Crystal  Case  Theory  Remark  Result
amorphous In-Ga oxide (In:Ga = 1:1)  O atom (bonded to 2 In and 1 Ga; 2.66 Å from the defect) at an O vacancy with one H 2.5 Å away (charge -1; as H on metal; the missing O was bonded to 3 In; the metals nearest to the vacant site are In at 1.6 Å, In at 1.9 Å, In at 2.2 Å, Ga at 3.2 Å and In at 3.5 Å)  HSE06 on r2SCAN geometries  such values missed their lab check; a learned potential made the glass; metals trap two of the electrons, and in HSE06 such forms are almost never as stable as charge +1  C_Q (e²qQ/h) of ¹⁷O 5.53 MHz
amorphous 2:3:1 indium-gallium-zinc oxide  O atom (bonded to 2 Ga and 1 Zn; 1.70 Å from the defect) at interstitial H (charge +1; as a hydroxyl; nearest metals Ga at 2.6 Å, Ga at 2.6 Å, In at 2.7 Å, Zn at 2.8 Å and Ga at 2.8 Å)  HSE06 on r2SCAN geometries  such values missed their lab check; a learned potential made the glass; includes a lasting rearrangement of the glass  C_Q (e²qQ/h) of ¹⁷O 3.88 MHz
amorphous InGaO_x (In/Ga = 1/2)  O atom (bonded to 1 In and 2 Ga; 2.88 Å from the defect) at interstitial H (charge +1; as a hydroxyl; nearest metals Ga at 2.3 Å, Ga at 2.7 Å, In at 2.7 Å, Ga at 2.8 Å and Ga at 2.9 Å)  LAK on r2SCAN geometries  such values missed their lab check; a learned potential made the glass; includes a lasting rearrangement of the glass  C_Q (e²qQ/h) of ¹⁷O 5.55 MHz
amorphous 10:1:1 indium-gallium-zinc oxide  O atom (bonded to 3 In and 1 Ga; 2.51 Å from the defect) at an O vacancy with one H 2.5 Å away (charge -1; as H on metal; the missing O was bonded to 2 In and 1 Ga; the metals nearest to the vacant site are In at 1.4 Å, Ga at 1.6 Å, In at 2.2 Å, In at 3.2 Å and In at 3.5 Å)  DFT (r2SCAN)  such values missed their lab check; a learned potential made the glass; metals trap two of the electrons, and in HSE06 such forms are almost never as stable as charge +1; the sign means little, as η is near 1  C_Q (e²qQ/h) of ¹⁷O -2.66 MHz; asymmetry parameter of the nuclear quadrupole interaction 0.90
amorphous 2:1:3 indium-gallium-zinc oxide  O atom (bonded to 1 Ga and 2 Zn; to 1 In and 3 Zn without the defect; 2.83 Å from the defect) at interstitial H (charge -1; as H on metal; nearest metals Zn at 1.7 Å, Zn at 1.7 Å, Zn at 2.6 Å, Zn at 2.7 Å and Zn at 3.0 Å)  LAK on r2SCAN geometries  such values missed their lab check; a learned potential made the glass; usually not the lowest form at this charge; includes a lasting rearrangement of the glass  C_Q (e²qQ/h) of ¹⁷O 2.77 MHz
amorphous 1:2:1 indium-gallium-zinc oxide  O atom (bonded to 1 In and 2 Ga at 1.85 to 2.07 Å), non-defective cell, melt-quench realization 6  DFT (r2SCAN)  such values missed their lab check; a learned potential made the glass  C_Q (e²qQ/h) of ¹⁷O 5.91 MHz; asymmetry parameter of the nuclear quadrupole interaction 0.08
amorphous GaZnO_x (Ga/Zn = 1/5)  O atom (bonded to 1 Ga and 3 Zn at 1.87 to 2.27 Å), non-defective cell, melt-quench realization 5  DFT (r2SCAN)  such values missed their lab check; a learned potential made the glass  C_Q (e²qQ/h) of ¹⁷O -3.31 MHz; asymmetry parameter of the nuclear quadrupole interaction 0.79
amorphous In-Ga-Zn oxide (In:Ga:Zn = 4:1:1)  O atom (bonded to 4 In; 3.60 Å from the defect) at an O vacancy (charge 0; the missing O was bonded to 4 In; nearest metals In at 1.9 Å, In at 2.2 Å, In at 2.3 Å, In at 2.7 Å and In at 3.9 Å)  LAK on r2SCAN geometries  such values missed their lab check; a learned potential made the glass  C_Q (e²qQ/h) of ¹⁷O -2.88 MHz
amorphous 2:1:2 indium-gallium-zinc oxide  O atom (bonded to 1 Ga and 2 Zn; 3.02 Å from the defect) at an O vacancy (charge +2; the missing O was bonded to 2 In and 1 Ga; nearest metals Ga at 2.0 Å, In at 2.4 Å, In at 2.4 Å, Zn at 3.1 Å and Ga at 3.3 Å)  HSE06 on r2SCAN geometries  such values missed their lab check; a learned potential made the glass  C_Q (e²qQ/h) of ¹⁷O 1.70 MHz
amorphous GaZnO_x (Ga/Zn = 1/1)  O atom (bonded to 2 Ga and 1 Zn; 3.91 Å from the defect) at an O vacancy (charge +2; the missing O was bonded to 2 Ga and 2 Zn; nearest metals Ga at 1.9 Å, Zn at 2.2 Å, Zn at 2.3 Å, Ga at 3.3 Å and Zn at 3.6 Å)  DFT (r2SCAN)  such values missed their lab check; a learned potential made the glass; includes a lasting rearrangement of the glass  C_Q (e²qQ/h) of ¹⁷O 5.44 MHz; asymmetry parameter of the nuclear quadrupole interaction 0.47
amorphous InGaO_x (In/Ga = 2/1)  O atom (bonded to 2 In and 1 Ga; to 2 In and 2 Ga without the defect; 3.25 Å from the defect) at interstitial H (charge +1; as a hydroxyl; nearest metals In at 2.6 Å, Ga at 2.6 Å, In at 2.7 Å, In at 2.8 Å and In at 3.5 Å)  HSE06 on r2SCAN geometries  such values missed their lab check; a learned potential made the glass  C_Q (e²qQ/h) of ¹⁷O 3.49 MHz
amorphous GaZnO_x (Ga/Zn = 5/1)  O atom (bonded to 2 Ga and 1 Zn; 2.86 Å from the defect) at an O vacancy with one H 2.9 Å away (charge -1; as H on metal; the missing O was bonded to 3 Ga; the metals nearest to the vacant site are Ga at 1.6 Å, Ga at 1.6 Å, Ga at 2.1 Å, Ga at 3.4 Å and Ga at 3.4 Å)  HSE06 on r2SCAN geometries  such values missed their lab check; a learned potential made the glass; metals trap two of the electrons  C_Q (e²qQ/h) of ¹⁷O 5.79 MHz